compound  symmetry  system  functional  remark  result
Os (osmium)  P6_3/mmc  slip by 1/3[-1-123] on (11-22)  RPBE on r²SCAN geometries  not checked against measurements  γ_us (normal and lateral relaxation) 2705 mJ/m²
NH2/NH-terminated β-Si3N4(0001) (6.0 NH2 nm⁻², 6.0 NH nm⁻²)  -  band of the scissor of NH2 bonded to Si (6 modes per cell) at the reacting site after the step N-MoF5* + NH3 → N-MoF4(NH2)* + HF (earlier: MoF6 binds at N-H and loses F as HF; one surface proton had also moved), 1.5 nm² surface cell  GGA-PBEsol  not checked against measurements; the product may have lower forms  infrared intensity I_⊥ (per cell, field perpendicular to the surface plane) 110 km/mol
HCOO adsorbed on the Rh(111) surface with 1.9 preadsorbed Cp ligands per nm²  -  supercell area of 1.57 nm²  rev-vdW-DF2  -  Bader charge on the adsorbate (net) -0.59 e; adsorption-induced work function change -0.06 eV; largest harmonic frequency of the adsorbed species 2902 cm-1
gas-phase reaction WOCl4(PMe3) → WOCl4 + PMe3  -  -  a collision-limit estimate on PBE0-D3(BJ)  not checked against measurements  upper limit of log10 k∞ (k∞ in s⁻¹) at 200 °C 6.5; upper limit of log10 k∞ (k∞ in s⁻¹) at 300 °C 8.6; upper limit of log10 k∞ (k∞ in s⁻¹) at 400 °C 10.0
zincblende SiGe  -  substitutional Rh on the Si site, an ordered alloy, charge -1, atom: Ge with 1 Rh at 2.36 Å and 3 Si at 2.42 to 2.43 Å, 2.4 Å from the defect  r²SCAN ΔSCF  such values missed their lab check; metastable, as the same atoms form a lower defect; one k-point can split like atoms by about 0.3 eV  Ge 2p core-level shift relative to the perfect crystal -0.45 eV; initial-state component of the germanium 2p XPS chemical shift, referenced to the defect-free host -0.40 eV; final-state contribution to the Ge 2p core-level shift relative to the perfect crystal -0.05 eV
surface-hydroxylated (0001) α-Al2O3 (areal density of bridging OH = 15.3 nm⁻²)  -  C atom (bonded to 3 H and B; one of 3 alike) of intact adsorbed BMe3, coverage = 0.73/nm2  PBEsol ΔSCF on r²SCAN+rVV10 geometries  its lab check passed, but had no case like this  carbon 1s ionisation energy referred to the adsorbate-free surface's vacuum level after calibration against a single measured line 287.97 eV
gaseous CHF2I⁻  -  doublet, in loosely held pieces, anion of: difluoroiodomethane  ωB97X-D3(BJ)  -  Hirshfeld spin population ρ_spin of each F 0.11; spin population (Hirshfeld) of the iodine atom 0.01
amorphous InGaZnO4 (a-InGaZnO4)  -  O atom (bonded to 1 In and 2 Ga at 1.84 to 2.14 Å), pristine, quenched model 7  r²SCAN with semicore states  such values missed their lab check; a learned potential made the glass  ¹⁷O QCC (C_Q) 3.85 MHz
otherwise H-covered AlN(0001)  -  reaction NH2* + H* → NH* + H2(g) (elimination from an adsorbed fragment; the group's H leaves with the other site's H) at two neighbouring top atoms (Al-NH2 and Al-H), H on three top atoms in four, 1.00 nm² cell  rev-vdW-DF2//r²SCAN+rVV10  not checked against measurements; the surface rearranged as it relaxed  activation energy 1.35 eV; activation energy of the reverse reaction starting from the adsorbed products 0.82 eV
a-WO3 surface (4.1 OH nm⁻²) representing the native oxide of tungsten  -  reaction O-H* + Hf(NEtMe)4 → O-Hf(NEtMe)3* + HNEtMe (Hf(NEtMe)4 = tetrakis(ethylmethylamido)hafnium), surface cell area 1.46 nm²  r²SCAN+rVV10  not checked against measurements; one patch of a glass that a learned potential made  ΔE, separated reactants → adsorbed products -2.57 eV; reaction energy from the separated reactants to the separated products -1.58 eV; overall reaction energy, separated reactants to separated products (annealed surface) -2.12 eV; desorption energy E_des of the gas-phase product 0.99 eV
Al(N(CH3)2)Cl on the Al/Co-terminated CoAl(110) surface  -  -  optB88-vdW//rev-vdW-DF2  the same calculation in rev-vdW-DF2 missed its lab check  formation energy (reference states: Al(s), CH4(g), NH3(g), HCl(g), H2(g)) -1.84 eV
Si-Si bond scission by HF2⁻(aq) in Si(OSiH3)2(SiH3)-SiH3 (a molecular model of Si under native oxide)  -  3 additional explicit water molecules, 1 M etchant, associative mechanism  ωB97M-V/SMD//B3LYP-D4  this method missed its lab check  E_elec(PC) rel. to isolated reactants -192.0 kJ/mol